Computed values

formula  symmetry  theory  result
CsEu(SeO4)2  R-3  HSE06 hybrid DFT  computed smallest direct gap 3.36 eV
Sc6Co5Ni  Cmmm  r2SCAN meta-GGA  formation energy from the elements -0.33 eV/atom